{"compound": "isolated slab with 6 metal-atom layers built from bulk P21/c Hf0.5Zr0.5O2 in the (-111) orientation", "system": "Hf and Zr in alternate planes, bare, doped with 1 N for O and 1 F for O per 44 Å² cell, dopants in the second cation layer", "method": "r2SCAN+rVV10", "remark": "this method missed its lab check", "segregation energy relative to the middle of the film (negative if favorable) [eV per N]": -0.157}